| crystal | system | method | remark | quadrupole coupling C_Q of ²H [MHz] | field-gradient asymmetry η |
|---|---|---|---|---|---|
| amorphous InGaZnO4 | H atom (neighbours Ga at 1.60 Å (which has 3 O), Zn at 1.82 Å (4 O); nearest O at 2.50 and 2.62 Å) at interstitial H (charge -1; as H on metal; nearest metals Ga at 1.6 Å, Zn at 1.8 Å, Zn at 2.9 Å, Ga at 3.1 Å and Zn at 3.5 Å) | HSE06 on r2SCAN geometries | such values missed their lab check, which had only other elements; a learned potential made the glass; usually not the lowest form at this charge; includes a lasting rearrangement of the glass | 0.060 | 0.52 |
| amorphous In-Ga-Zn oxide (In:Ga:Zn = 1:1:2) | H atom (neighbours Zn at 1.66 Å (which has 4 O), Zn at 1.68 Å (4 O); nearest O at 2.49 and 2.65 Å) at interstitial H (charge -1; as H on metal; nearest metals Zn at 1.7 Å, Zn at 1.7 Å, Ga at 2.5 Å, Zn at 3.0 Å and Ga at 3.2 Å) | LAK on r2SCAN geometries | such values missed their lab check, which had only other elements; a learned potential made the glass; usually not the lowest form at this charge | 0.065 | 0.24 |
| In-Ga-Zn oxide (amorphous, 1:2:1 metal atomic ratio) | H atom (of a hydroxyl; nearest O at 0.973 and 2.09 Å; its O has Zn at 2.03 Å (which has 4 O), In at 2.14 Å (6 O), In at 2.44 Å (6 O)) at interstitial H (charge +1; as a hydroxyl; nearest metals Zn at 2.4 Å, In at 2.6 Å, In at 2.6 Å, Ga at 2.9 Å and Ga at 3.0 Å) | r2SCAN | such values missed their lab check, which had only other elements; a learned potential made the glass | 0.274 | 0.07 |
| non-crystalline In-Ga oxide of metal composition In:Ga = 2:1 | H atom (neighbours In at 1.79 Å (which has 4 O), In at 2.02 Å (5 O); nearest O at 2.83 and 2.90 Å) at an O vacancy holding one H (charge -1; as H on metal; the missing O was bonded to 2 In and 1 Ga; nearest metals In at 1.8 Å, In at 2.2 Å, Ga at 2.9 Å, Ga at 3.2 Å and Ga at 3.2 Å) | HSE06 on r2SCAN geometries | such values missed their lab check, which had only other elements; a learned potential made the glass; it may ionize in a larger cell; metals trap two of the electrons, and in HSE06 such forms are almost never as stable as charge +1 | 0.058 | 0.32 |
| non-crystalline In-Ga oxide of metal composition In:Ga = 1:1 | H atom (of a hydroxyl; nearest O at 0.970 and 2.25 Å; its O has Ga at 1.94 Å (which has 4 O), In at 2.15 Å (5 O)) at interstitial H (charge -1; as a hydroxyl; nearest metals Ga at 2.4 Å, In at 2.6 Å, Ga at 2.9 Å, Ga at 3.0 Å and Ga at 3.1 Å) | LAK on r2SCAN geometries | such values missed their lab check, which had only other elements; a learned potential made the glass; metals trap two of the electrons, and in HSE06 such forms are almost never as stable as charge +1; includes a lasting rearrangement of the glass | 0.285 | 0.04 |
| amorphous In-Ga-Zn oxide (In:Ga:Zn = 2:1:1) | H atom (of a hydroxyl; nearest O at 1.007 and 1.64 Å; its O has Zn at 2.00 Å (which has 5 O), In at 2.18 Å (6 O), In at 2.25 Å (6 O)) at interstitial H (charge +1; as a hydroxyl; nearest metals Ga at 2.4 Å, In at 2.5 Å, Zn at 2.6 Å, In at 2.6 Å and Zn at 3.0 Å) | HSE06 on r2SCAN geometries | such values missed their lab check, which had only other elements; a learned potential made the glass | 0.175 | 0.05 |
| In-Ga-Zn oxide (amorphous, 1:3:6 metal atomic ratio) | H atom (neighbours Ga at 1.60 Å (which has 3 O), Zn at 1.78 Å (3 O); nearest O at 2.52 and 2.63 Å) at an O vacancy holding two H (charge +2; as one H on metal and a hydroxyl; the missing O was bonded to 1 Ga and 3 Zn; nearest metals Ga at 1.7 Å, Zn at 2.0 Å, Zn at 2.1 Å, Zn at 2.4 Å and Ga at 3.3 Å) | r2SCAN | such values missed their lab check, which had only other elements; a learned potential made the glass; includes a lasting rearrangement of the glass | 0.079 | 0.27 |
| In-Ga-Zn oxide (amorphous, 1:1:4 metal atomic ratio) | H atom (of a hydroxyl; nearest O at 0.974 and 2.06 Å; its O has Zn at 2.01 Å (which has 4 O), Zn at 2.02 Å (4 O), Zn at 2.17 Å (4 O)) at an O vacancy holding two H (charge +2; as one H on metal and a hydroxyl; the missing O was bonded to 1 Ga and 2 Zn; nearest metals Ga at 1.8 Å, Zn at 1.9 Å, Zn at 2.9 Å, Ga at 3.3 Å and Zn at 3.4 Å) | r2SCAN | such values missed their lab check, which had only other elements; a learned potential made the glass | 0.273 | 0.02 |
| amorphous In-Zn oxide (In:Zn = 1:5) | H atom (neighbours In at 1.76 Å (which has 4 O); nearest O at 2.70 and 2.84 Å; H at 1.82 Å) at an O vacancy holding two H (charge +2; as one H on metal and a hydroxyl; the missing O was bonded to 3 In; nearest metals In at 2.1 Å, In at 2.2 Å, In at 2.9 Å, Zn at 3.5 Å and In at 3.6 Å) | r2SCAN | such values missed their lab check, which had only other elements; a learned potential made the glass | 0.052 | 0.24 |
| In-Ga-Zn oxide (amorphous, 5:1:6 metal atomic ratio) | H atom (neighbours Ga at 1.67 Å (which has 3 O), In at 1.83 Å (5 O); nearest O at 2.29 and 2.63 Å) at an O vacancy holding one H (charge -1; as H on metal; the missing O was bonded to 1 In, 1 Ga and 2 Zn; nearest metals Zn at 1.9 Å, Ga at 1.9 Å, In at 2.2 Å, Zn at 2.3 Å and Zn at 3.4 Å) | LAK on r2SCAN geometries | such values missed their lab check, which had only other elements; a learned potential made the glass; it may ionize in a larger cell; metals trap two of the electrons, and in HSE06 such forms are almost never as stable as charge +1 | 0.089 | 0.19 |
| non-crystalline Ga-Zn oxide of metal composition Ga:Zn = 1:1 | H atom (of a hydroxyl; nearest O at 0.977 and 1.91 Å; its O has Ga at 1.85 Å (which has 4 O), Zn at 2.03 Å (4 O), Zn at 2.47 Å (3 O)) at interstitial H (charge -1; as a hydroxyl; nearest metals Ga at 2.5 Å, Ga at 2.5 Å, Zn at 2.5 Å, Zn at 2.6 Å and Zn at 2.8 Å) | r2SCAN | such values missed their lab check, which had only other elements; a learned potential made the glass; metals trap two of the electrons, and in HSE06 such forms are almost never as stable as charge +1 | 0.248 | 0.05 |
| amorphous In-Zn oxide (In:Zn = 1:1) | H atom (neighbours Zn at 1.78 Å (which has 4 O), In at 1.93 Å (5 O), Zn at 2.01 Å (4 O); nearest O at 2.31 and 2.56 Å) at interstitial H (charge -1; as H on metal; nearest metals Zn at 1.8 Å, In at 1.9 Å, Zn at 2.0 Å, Zn at 3.0 Å and In at 3.1 Å) | HSE06 on r2SCAN geometries | such values missed their lab check, which had only other elements; a learned potential made the glass; it may ionize in a larger cell; usually not the lowest form at this charge | 0.052 | 0.32 |
| amorphous Ga-Zn oxide (Ga:Zn = 5:1) | H atom (neighbours Ga at 1.56 Å (which has 3 O), Ga at 1.84 Å (3 O); nearest O at 2.49 and 2.69 Å) at an O vacancy holding two H (charge +2; as one H on metal and a hydroxyl; the missing O was bonded to 3 Ga; nearest metals Ga at 1.8 Å, Ga at 1.9 Å, Ga at 2.2 Å, Ga at 3.4 Å and Ga at 3.7 Å) | HSE06 on r2SCAN geometries | such values missed their lab check, which had only other elements; a learned potential made the glass | 0.106 | 0.04 |
| am-Ga<sub>2</sub>O<sub>3</sub> | H atom (of a hydroxyl; nearest O at 0.970 and 2.25 Å; its O has Ga at 1.86 Å (which has 5 O), Ga at 1.95 Å (5 O)) at interstitial H (charge +1; as a hydroxyl; nearest metals Ga at 2.3 Å, Ga at 2.3 Å, Ga at 2.8 Å, Ga at 2.8 Å and Ga at 3.2 Å) | LAK on r2SCAN geometries | such values missed their lab check, which had only other elements; a learned potential made the glass | 0.284 | 0.08 |
| non-crystalline In-Ga oxide of metal composition In:Ga = 1:2 | H atom (of a hydroxyl; nearest O at 0.973 and 2.33 Å; its O has Ga at 1.89 Å (which has 4 O), Ga at 2.00 Å (5 O)) at an O vacancy holding two H (charge +2; as one H on metal and a hydroxyl; the missing O was bonded to 4 Ga; nearest metals Ga at 1.8 Å, Ga at 2.0 Å, Ga at 2.2 Å, Ga at 2.2 Å and Ga at 3.3 Å) | r2SCAN | such values missed their lab check, which had only other elements; a learned potential made the glass | 0.273 | 0.12 |
| In-Ga-Zn oxide (amorphous, 5:1:3 metal atomic ratio) | H atom (of a hydroxyl; nearest O at 0.982 and 1.91 Å; its O has In at 2.24 Å (which has 6 O), In at 2.31 Å (5 O), In at 2.33 Å (6 O)) at interstitial H (charge -1; as a hydroxyl; nearest metals In at 2.4 Å, In at 2.6 Å, In at 2.6 Å, Ga at 2.7 Å and In at 3.0 Å) | LAK on r2SCAN geometries | such values missed their lab check, which had only other elements; a learned potential made the glass; the structure isn't a minimum in HSE06; it may ionize in a larger cell; metals trap two of the electrons, and in HSE06 such forms are almost never as stable as charge +1 | 0.246 | 0.03 |